According to optB88-vdW//r2SCAN+rVV10, the reaction Ru(dmpd)2 → C14H21Ru* + H* (by C-H scission; Ru(dmpd)2 = bis(2,4-dimethylpentadienyl)ruthenium) at a full inhibitor layer of acetylacetone (enol) (bound by Hacac → C5H7O2* + ½ H2; 2.5 per nm²) on bare Ru(0001) surface (1.57 nm² cell) (remark: not checked against measurements; the inhibitors move aside, over an unknown barrier) has a reaction energy before product desorption, relative to the separated reactants of -0.10 eV.
According to RPBE//rev-vdW-DF2, the reaction SiH3N(C(CH3)(NCH(CH3)2))(CH(CH3)2)* → iPr-amd* + SiH3* on Si-terminated CoSi2(111) (iPr-amd: N,N'-diisopropylacetamidinate) (remark: not checked against measurements) has an energy change of the surface reaction, each species adsorbed on its own of -0.90 eV.
According to rev-vdW-DF2, dissociation of adsorbed cyclo[CCH(O)CH2CH2CCHCH2CH] into cyclo[CCH(O)CH2CH2CCHCHCH]* and H* on Rh(111) (remark: not checked against measurements) has an energy change of the surface reaction, each species adsorbed on its own of -0.65 eV.
At the rev-vdW-DF2 level, the reaction Al(CH3CH(CH3)O)* → Al* + CH3CH(CH3)O* on Al-terminated γ-TiAl(110) (remark: this method puts whole depositions too far uphill) shows an energy change of the surface reaction, each species adsorbed on its own of 0.39 eV.
According to r2SCAN+rVV10//rev-vdW-DF2, *SiHF2 → *SiF2 + *H over Ir(211) (remark: not checked against measurements) has an energy change of the surface reaction, each species adsorbed on its own of -1.51 eV.
According to r2SCAN+rVV10//rev-vdW-DF2, splitting of MoO(C6H6)* into co-products MoO* and C6H6* on the (110) face of molybdenum (remark: this method puts whole depositions too far uphill) has an energy change of the surface reaction, each species adsorbed on its own of 0.33 eV.
At the ωB97M-V//r2SCAN+rVV10 level, the reaction [C2H3O2]* + HfCp2Cl2 → Cl* + [C2H3O2]Hf(C5H5)2Cl (HfCp2Cl2 = dichlorobis(cyclopentadienyl)hafnium) at a full inhibitor layer of acetic acid (bound by AcOH + OH* → C2H3O2* + H2O; 3.4 per nm²) on amorphous SiO2 surface with an OH density of 4.1 nm⁻² (1.45 nm² cell) (remark: not checked against measurements; a spectator ligand has slipped on or left its metal; one patch of a glass that a learned potential made; the slab has a lower form) shows a reaction energy before product desorption, relative to the separated reactants of 0.26 eV.
At the rev-vdW-DF2//r2SCAN+rVV10 level, the reaction SiH3Cl(g) → SiH2Cl* + H* (dissociative adsorption) at two neighbouring rebonded atoms at a step's foot (bare Si and bare Si) on clean, stepped (001) surface of silicon (2×1, SB steps, rebonded edge) (4.73 nm² cell) (remark: not checked against measurements; a structure isn't fully relaxed; its electronic state is in doubt; the steps were kept buckled, though a level form with spins is lower in some methods) shows an energy of the product relative to the separated reactants of -2.20 eV.
According to r2SCAN+rVV10, the reaction RuO4 → RuO3* + O* at a full inhibitor layer of butanethiol (bound by BuSH → C4H9S* + ½ H2; 6.1 per nm²) on bare Cu(111) surface (1.48 nm² cell) (remark: not checked against measurements; includes a rearrangement of the surface; the inhibitors move aside, over an unknown barrier) has a reaction energy before product desorption, relative to the separated reactants of -2.01 eV.
At the RPBE//r2SCAN+rVV10 level, the reaction O-H* + AlMe2(OiPr) → O-AlMe2* + iPrOH (AlMe2(OiPr) = isopropoxodimethylaluminium) on TiN(111), with a full layer of O in the places of the next N, and H on one O in three (0.93 nm² cell) (remark: not checked against measurements) shows a reaction energy before product desorption, relative to the separated reactants of -0.92 eV, a ΔEr for non-interacting reactants going to non-interacting products of 0.11 eV, a ΔE_rxn (separated reactants → separated products, surface annealed) of -0.19 eV and a desorption energy of the gaseous by-product of 1.03 eV.
According to optB88-vdW//rev-vdW-DF2, SiH2F_ad → SiH2_ad + F_ad on TiSi2(021) (C49 phase, Si termination, axes b > c > a) (remark: not checked against measurements) has an energy change of the surface reaction, each species adsorbed on its own of 0.15 eV.
At the RPBE//rev-vdW-DF2 level, the reaction Al(N(CH3)2)2(iPr-amd)* → Al(N(CH3)2)(iPr-amd)* + N(CH3)2* on Al/Co-terminated CoAl(110) (iPr-amd: N,N'-diisopropylacetamidinate) (remark: this method puts whole depositions too far uphill) shows an energy change of the surface reaction, each species adsorbed on its own of -0.90 eV.
According to ωB97M-V//r2SCAN+rVV10, the reaction O-H* + Ru(EtCp)(NC4H4) → O-Ru(NC4H4)* + EtCpH (Ru(EtCp)(NC4H4) = (ethylcyclopentadienyl)(pyrrolyl)ruthenium) on amorphous Al2O3 surface with an OH density of 7.2 nm⁻² (1.11 nm² cell) (remark: not checked against measurements; one patch of a glass that a learned potential made; the slab has a lower form) has a reaction energy before product desorption, relative to the separated reactants of 0.31 eV, a ΔEr for non-interacting reactants going to non-interacting products of 1.84 eV, a ΔE_rxn (separated reactants → separated products, surface annealed) of 1.48 eV and a desorption energy of the gaseous by-product of 1.52 eV.
At the RPBE//rev-vdW-DF2 level, CHCHC(ads) → C2H2(ads) + C(ads) on Pt(111) (remark: not checked against measurements) shows an energy change of the surface reaction, each species adsorbed on its own of -0.05 eV.
At the rev-vdW-DF2 level, AlH(CH3)2I_ads → Al(CH3)2I_ads + H_ads on aluminum-terminated theta-phase CuAl2(001) (remark: this method puts whole depositions too far uphill) shows an energy change of the surface reaction, each species adsorbed on its own of 0.17 eV.
According to rev-vdW-DF2//r2SCAN+rVV10, the reaction MoCp2H2 → MoH(C5H5)2* + H* (MoCp2H2 = bis(cyclopentadienyl)dihydridomolybdenum) at a full inhibitor layer of acetylacetone (enol) (bound by Hacac → C5H7O2* + ½ H2; 2.7 per nm²), less one molecule per cell, on bare W(110) surface (1.48 nm² cell) (remark: not checked against measurements) has a reaction energy before product desorption, relative to the separated reactants of -2.43 eV.